{"formula": "Cu2V2O7", "sg": "Fdd2", "case": "(010) surface, 10.2 Å film", "xc": "HSE", "remark": "not the ground state", "maximum local spin moment [μB]": 0.773}
{"formula": "A15 PdV3", "case": "iridium replacing vanadium (Ir(V)), 1 in 24", "xc": "r2SCAN-L", "remark": "doubtful: it includes the strain energy of another functional's geometry", "energy of substitution [eV]": -0.81}
{"formula": "AsCs2P3Ru4", "sg": "No. 38", "xc": "SevenNet-0 (machine-learned potential)", "aggregate shear-wave velocity VS [km/s]": 1.747, "Debye temperature from elastic constants [K]": 203.0}
{"formula": "ZrSnS4", "sg": "Cm", "case": "sheet, 2 layers", "xc": "LDA", "E_vac − E_CBM [eV]": 6.50}
{"formula": "Al5As5InP", "sg": "No. 156", "xc": "HSE", "computed widest band gap in the vicinity of the Fermi level [eV]": 1.746, "computed energy gap between occupied and unoccupied states [eV]": 1.746}
{"formula": "AlCuIrPt", "sg": "No. 216", "case": "neutral platinum vacancy (V(Pt)), 32-atom cell", "xc": "rev-vdW-DF2", "electronic density of states near the Fermi level (within about 0.4 eV) [states/eV per atom]": 0.459}
{"formula": "NaAlH4", "sg": "I41/a", "case": "(101) surface, 9.0 Å film", "xc": "GGA-PBEsol", "surface energy per unit area [J m⁻²]": 0.25}
{"formula": "Co3Ga4", "sg": "R-3m", "case": "(0001) surface, 19.2 Å film", "xc": "r2SCAN+rVV10", "workfunction [eV]": 4.88}
{"formula": "Pb6Te3Se2S", "sg": "Pmm2", "xc": "GFN1-xTB (tight binding)", "mean atomic volume [A^3/atom]": 27.8}
{"formula": "β-mercury sulfide", "case": "zirconium replacing mercury (Zr(Hg)), 25% Zr", "xc": "r²SCAN", "remark": "doubtful", "per-atom volume change ΔV/V0 [%]": 5.981}
{"formula": "(110)-oriented C4Hf5N surface", "sg": "No. 87", "case": "10.3 Å film", "xc": "N12", "electronic density of states near the Fermi level (within about 0.2 eV) [states/eV per atom]": 0.157}
{"formula": "TlCuSe", "sg": "P4/nmm", "case": "sheet, 1 layer", "xc": "HSE", "E_vac − E_CBM [eV]": 2.08}
{"formula": "Al4As4GaP", "sg": "No. 8", "xc": "GGA-PBEsol", "harmonic mean of the directional hole effective masses [m0]": 0.229, "shear modulus (VRH average) [GPa]": 41.51, "Hill Young's modulus EH [GPa]": 105.0, "Poisson's ratio νH in the Hill approximation": 0.265, "Vickers hardness (empirical model) [GPa]": 6.269}
{"formula": "NiAs-type CuSn", "xc": "r²SCAN", "electronic density of states near the Fermi level (within about 0.4 eV) [states/eV per atom]": 0.301}
{"formula": "Ti3MoNi2", "sg": "P4/mmm", "case": "(110) surface, 8.7 Å film", "xc": "GGA-PBEsol", "electronic density of states near the Fermi level (within about 0.2 eV) [states/eV per atom]": 1.283}
{"formula": "Ag2Al2La", "sg": "No. 139", "xc": "SOGGA", "electronic density of states near the Fermi level (within about 0.2 eV) [states/eV per atom]": 0.626}